Calculated properties

## O vacancy with 2 H added, near the interface between amorphous SiO2 and the amorphous InGaZnO4 beneath it (model 2), 1.3 Å into the amorphous InGaZnO4 from interface 2
HISS results
remark: one site in one model; shallow levels aren't counted; the passivant doesn't stay bonded at the defect
equilibrium trap charge state with E_F at E_v of a-InGaZnO4: 4 e
q at E_F = E_CBM of amorphous InGaZnO4: 2 e

## oxygen vacancy near the a-Al2O3/a-InGaZnO4 interface, 2.0 Å into the amorphous Al2O3 from interface 1, at a site bonded to 2 Al + 1 In
TASK results
remark: one site in one model; shallow levels aren't counted; a lower structure may be missing
equilibrium trap charge state with E_F at E_v of a-InGaZnO4: 2 e
q at E_F = E_CBM of amorphous InGaZnO4: 0.00 e

## oxygen vacancy near the a-HfO2/a-InGaZnO4 interface, 6.3 Å into the amorphous InGaZnO4 from interface 1, at a site bonded to 2 Ga + 1 In
DFT-HSE06 results
remark: one site in one model; shallow levels aren't counted; a nearby site is lower; a lower state of another sort isn't counted; includes a wider rearrangement of the stack; a lower structure may be missing
equilibrium trap charge state with E_F at E_v of a-InGaZnO4: 2 e
q at E_F = E_CBM of amorphous InGaZnO4: 0.00 e